| formula | space group | theory | mean Bader charge on cadmium atoms [e] | mean Bader charge on uranium atoms [e] | mean Bader charge on osmium atoms [e] | mean Bader charge on oxygen atoms [e] |
|---|---|---|---|---|---|---|
| Cd2UOsO8 | Cmmm | r2SCAN meta-GGA | 1.41 | 2.99 | 2.54 | -1.04 |